W (110), bare, reaction Hf(OtBu)4 → C16H35HfO4* + H* (by C-H scission; Hf(OtBu)4 = tetrakis(tert-butoxo)hafnium) at a full inhibitor layer of butylphosphonic acid (bound by BuPO3H2 → PC4H10O3* + ½ H2; 5.4 per nm²), less one molecule per cell,, in-plane cell area 1.48 nm², pressure of the gas 10 Pa; transition-state theory on optB88-vdW//r²SCAN+rVV10 (remark: not checked against measurements; from a constrained structure, not a true saddle; the final products' energy is unknown; the reference layer relaxed to a lower form; with estimated vibrations); log10 of the site-normalized net reaction rate in s⁻¹ at 150 °C, with competing channels neglected -50.0; log10 of the site-normalized net reaction rate in s⁻¹ at 250 °C, with competing channels neglected -41.9; log10 of the site-normalized net reaction rate in s⁻¹ at 350 °C, with competing channels neglected -36.3
amorphous Si3N4, surface groups: 4.3 NH2/nm² + 4.3 NH/nm², reaction N-H* + Ru(tmm)(CO)3 → N-Ru(CO)3(tmm·H)* (Ru(tmm)(CO)3 = tricarbonyl(trimethylenemethane)ruthenium) at a full inhibitor layer of butylamine (bound by BuNH2 → C4H11N*; 1.7 per nm²), in-plane cell area 1.16 nm², pressure of the gas 10 Pa; transition-state theory on r²SCAN+rVV10 (remark: not checked against measurements; a higher saddle may lie on the way; an unconfirmed saddle; its edge-sharing tetrahedra may be unusually reactive; one patch of a glass that a learned potential made; other bonds change too; the product can fall back, so it assumes a further step that takes 1 s; the slab has a lower form; with estimated vibrations); log10 of the site-normalized net reaction rate in s⁻¹ at 150 °C, with competing channels neglected -7.9; log10 of the site-normalized net reaction rate in s⁻¹ at 250 °C, with competing channels neglected -6.7; log10 of the site-normalized net reaction rate in s⁻¹ at 350 °C, with competing channels neglected -6.7
a-SiO2 (4.1 OH/nm²), reaction O-[C3H9Si]* + ZnEt2 → O-ZnEt* + [C3H9Si]Et (ZnEt2 = diethylzinc) at a full inhibitor layer of (dimethylamino)trimethylsilane (bound by SiMe3(NMe2) + H* → SiC3H9* + C2H7N; 2.8 per nm²), in-plane cell area 1.45 nm², pressure of the gas 10 Pa; transition-state theory on ωB97M-V//r²SCAN+rVV10 (remark: not checked against measurements; one patch of a glass that a learned potential made; the slab has a lower form; with estimated vibrations); log10 of the site-normalized net reaction rate in s⁻¹ at 150 °C, with competing channels neglected -18.4; log10 of the site-normalized net reaction rate in s⁻¹ at 250 °C, with competing channels neglected -15.2; log10 of the site-normalized net reaction rate in s⁻¹ at 350 °C, with competing channels neglected -13.0
Ru (0001), bare, reaction HfCp(NMe2)3 → Hf(C5H5)(NMe2)2* + NMe2* (HfCp(NMe2)3 = (cyclopentadienyl)tris(dimethylamido)hafnium) at a full inhibitor layer of acetic acid (bound by AcOH → C2H3O2* + ½ H2; 7.6 per nm²), in-plane cell area 1.57 nm², pressure of the gas 10 Pa; transition-state theory on optB88-vdW//r²SCAN+rVV10 (remark: not checked against measurements; a structure isn't fully relaxed; a surface atom is drawn up, over an unknown barrier; from a constrained structure, not a true saddle; the final products' energy is unknown; with estimated vibrations); log10 of the site-normalized net reaction rate in s⁻¹ at 150 °C, with competing channels neglected -80.7; log10 of the site-normalized net reaction rate in s⁻¹ at 250 °C, with competing channels neglected -66.6; log10 of the site-normalized net reaction rate in s⁻¹ at 350 °C, with competing channels neglected -57.0
bare amorphous HfO2 surface, reaction [C2H6N]* + MoCl5 → Cl* + [C2H6N]MoCl4* at a full inhibitor layer of (dimethylamino)trimethylsilane (bound by SiMe3(NMe2) → SiC3H9* + C2H6N*; 0.8 per nm²), in-plane cell area 1.19 nm², pressure of the gas 10 Pa; transition-state theory on rev-vdW-DF2//r²SCAN+rVV10 (remark: not checked against measurements; from a constrained structure, not a true saddle; one patch of a glass that a learned potential made; the true top may be higher; with estimated vibrations); log10 of the site-normalized net reaction rate in s⁻¹ at 250 °C, with competing channels neglected -4.0; log10 of the site-normalized net reaction rate in s⁻¹ at 400 °C, with competing channels neglected -0.2; log10 of the site-normalized net reaction rate in s⁻¹ at 550 °C, with competing channels neglected 1.2
a-Al2O3 (7.2 OH/nm²), reaction O-H* + MoCp2H2 → O-MoH2(C5H5)* + CpH (MoCp2H2 = bis(cyclopentadienyl)dihydridomolybdenum) at a full inhibitor layer of aniline (bound by aniline + OH* → C6H6N* + H2O; 4.5 per nm²), less one molecule per cell,, in-plane cell area 1.11 nm², pressure of the gas 10 Pa; transition-state theory on r²SCAN+rVV10 (remark: not checked against measurements; from a constrained structure, not a true saddle; one patch of a glass that a learned potential made; the final products' energy is unknown; the slab has a lower form; with estimated vibrations); log10 of the site-normalized net reaction rate in s⁻¹ at 150 °C, with competing channels neglected -66.2; log10 of the site-normalized net reaction rate in s⁻¹ at 250 °C, with competing channels neglected -53.7; log10 of the site-normalized net reaction rate in s⁻¹ at 350 °C, with competing channels neglected -45.2
clean TiN(100), reaction ZnEt2 → C4H9Zn* + H* (by C-H scission, with the H going to the surface's N; ZnEt2 = diethylzinc), in-plane cell area 1.16 nm², pressure of the gas 10 Pa; transition-state theory on optB88-vdW//r²SCAN+rVV10 (remark: r2SCAN+rVV10 missed its lab check on sticking probabilities; the product can fall back, so it assumes a further step that takes 1 s; the product is barely a minimum; with estimated vibrations); log10 of the site-normalized net reaction rate in s⁻¹ at 150 °C, with competing channels neglected -16.9; log10 of the site-normalized net reaction rate in s⁻¹ at 250 °C, with competing channels neglected -16.2; log10 of the site-normalized net reaction rate in s⁻¹ at 350 °C, with competing channels neglected -15.8; log10 of the site-normalized net reaction rate in s⁻¹ at 450 °C, with competing channels neglected -15.4
a-Ta2O5 (4.7 OH/nm²), reaction O-H* + MoF6 → O-MoF5* + HF, in-plane cell area 1.27 nm², pressure of the gas 10 Pa; transition-state theory on HSE06-D3(BJ)//r²SCAN+rVV10 (remark: r2SCAN+rVV10 missed its lab check on sticking probabilities; a lower path may exist; a proton moves first, over the path's highest saddle; includes a surface proton's move; one patch of a glass that a learned potential made; other bonds change too; the slab has a lower form); log10 of the site-normalized net reaction rate in s⁻¹ at 150 °C, with competing channels neglected 4.2; log10 of the site-normalized net reaction rate in s⁻¹ at 250 °C, with competing channels neglected 4.2; log10 of the site-normalized net reaction rate in s⁻¹ at 350 °C, with competing channels neglected 4.1; log10 of the site-normalized net reaction rate in s⁻¹ at 450 °C, with competing channels neglected 3.8